First-principles data

When AgLaSe2 in P21/c is calculated with r2SCAN, the net spin moment is 0.00 μ_B/atom.

We ran r2SCANh on NaMgAlN₂ in P2/m, No. 10 and found that its ΔH_f is -0.94 eV per atom.

When RbFe2O3(OH) in Ama2 is calculated with PBE, the volume per atom is 15.3 Å³ per atom.

We ran r2SCAN+rVV10, under hydrostatic pressure on Mg2CdF6 in R-3 and found that its hydrostatic bulk modulus is 28 GPa.

We ran PBE on EuAlF5 in C2/c and found that its ΔH_f is -3.62 eV per atom.

When VO₂(OH) in P2₁2₁2₁, No. 19 is calculated with r2SCAN+rVV10, the ΔH_f is -2.06 eV per atom.

When LiAlGeSe₄ in I-4, No. 82 is calculated with HSEsol, the volume per atom is 24.0 Å³ per atom.

When Mn₃Pd₂Pt in P4/mmm, No. 123 is calculated with PBE, the net spin moment is 0.00 μ_B/atom.

We ran r2SCAN+rVV10 on Cs₂WCl₆ in I4/mmm, No. 139 and found that its ΔH_f is -1.78 eV per atom. Experimentally, Cs2WCl6 (Fm-3m) has a formation enthalpy of -1446 kJ/mol (298 K, combustion calorimetry).

When MnIr₃Al₂ in P-3m1, No. 164 is calculated with r2SCAN, the volume per atom is 13.6 Å³ per atom.

We ran r2SCAN on BaHfWO₆ in P312, No. 149 and found that its ΔH_f is -3.10 eV per atom.

We ran r2SCAN on double perovskite Ba₂NiMoO₆ and found that its net spin moment is 0.00 μ_B/atom.

We ran r2SCAN on Na₂GeO₃ in Cmc2₁, No. 36 and found that its density ρ is 3.36 g/cm^3, its energy relative to competing phases is -60 meV per atom and its cohesive energy E_c is 4.37 eV per atom. In the lab, it shows a density of 3.31 g/cm³ (295 K).

When RbCrICl2 in P42/mcm is calculated with r2SCAN+U, the maximal altermagnetic spin-splitting energy is 0.55 eV, the mean altermagnetic band splitting is 0.140 eV and the energy by which the lowest altermagnetic ordering is favored over its best non-AM competitor is 10.7 meV per magnetic atom.

We ran r2SCAN on LiNdTiO₄ in P4/nmm, No. 129 and found that its ΔH_f is -3.31 eV per atom.

When Sr₃EuO₄ in Cmmm, No. 65 is calculated with r2SCAN, the shear modulus G is 61.7 GPa and the Young's modulus E is 152 GPa.

We ran r2SCAN+rVV10 on NaAg₂SI in Fmm2, No. 42 and found that its volume per atom is 23.9 Å³ per atom.

When KNi₂S₃ in P-3m1, No. 164 is calculated with r2SCAN+rVV10, the volume per atom is 20.0 Å³ per atom.

We ran r2SCAN on AlCrVS₄ in Imma, No. 74 and found that its volume per atom is 18.0 Å³ per atom.

We ran r2SCAN on MnSiN2 in Pna21 and found that its density ρ is 4.31 g/cm^3 and its cohesive energy E_c is 5.41 eV per atom. In experiments on it, the density is 4.22 g/cm³ (β-NaFeO2 type, directly measured, not X-ray).

When Mn₂Fe₂NiZn in P4/nmm, No. 129 is calculated with r2SCAN, the net spin moment is 0.00 μ_B/atom.

When Cr2NF3 in Imm2 is calculated with r2SCAN+U, the ΔH_f is -1.87 eV per atom.

When MgNiCo3O8 in R-3m is calculated with r2SCAN (remark: the magnetic order is undecided), the net spin moment is 0.08 μ_B/atom.

When Y₄Co₄Ga in C2/m, No. 12 is calculated with PBEsol+DMFT at 600 K with a fixed double counting, paramagnetic, the DMFT gap in the paramagnetic phase is 0.0 eV, the m*/m_band (DMFT) is 1.5, the DMFT electronic specific heat coefficient per formula unit is 39.4 mJ/(mol K²), the largest DMFT instantaneous local moment m_inst along the spin quantisation axis is 1.47 μB and the largest PM-state long-lived site magnetic moment along one axis calculated with DMFT is 0.4 μB.

When LiMnInS3 in R3m is calculated with r2SCAN, the density ρ is 3.84 g/cm^3, the energy relative to competing phases is 38 meV per atom and the cohesive energy E_c is 3.77 eV per atom.

We ran r2SCAN on Gd2Pd4PtHg in Pmmm and found that its net spin moment is 0.00 μ_B/atom.

We ran PBE on Y₂IrHg in Fm-3m, No. 225 and found that its density ρ is 10.45 g/cm^3, its energy relative to competing phases is 36 meV per atom, its cohesive energy E_c is 4.59 eV per atom and its total density of states (TDOS) at E_F is 0.61 per eV per atom.

When TlLaSe2 in P63/mmc is calculated with HSE06 with spin-orbit coupling, the HSE06 band-gap energy (SOC included) is 2.12 eV, the VBM spin splitting (HSE06) is 0.000 meV, the Rashba parameter at the valence band maximum (HSE06) is 0.00 eV Å, the HSE06 spin splitting at the conduction band minimum is 0.000 meV, the Rashba spin-orbit coupling parameter at the bottom of the conduction band in HSE06 is 0.00 eV Å and the valence-band-edge valley splitting calculated with HSE06 is 0.000 meV.

We ran r2SCAN+rVV10 on EuHgGeSe₄ in Ama2, No. 40 and found that its net spin moment is 0.00 μ_B/atom.

When La₂LuCoO₆ in P2₁/c, No. 14 is calculated with r2SCAN, the volume per atom is 12.7 Å³ per atom.

We ran r2SCAN on ReP₂O₇ in Pnnm, No. 58 and found that its ΔH_f is -2.03 eV per atom.

When NiInCl₃ in Pm-3m, No. 221 is calculated with r2SCAN+U+rVV10 fit to orders, the magnon band width W_mag (fit to spin configurations) is 137 meV, the Curie-Weiss temperature from energy mapping is -633 K and the magnon velocity from energy mapping is 57.3 km/s.